DFT results

reaction WO2Cl2(g) + 3/2 N2H4(g) → W(s) + 3/2 N2(g) + 2 HCl(g) + 2 H2O(g)
functional: ωB97M(2) with measured sublimation enthalpies
remark: the same calculation in ωB97M-V missed its lab check
ΔH$_r$ at 298 K: -0.62 eV